First-principles data

Cu₃Sc₂ in I4/mmm, no. 139 by r²SCAN => bulk modulus 104 GPa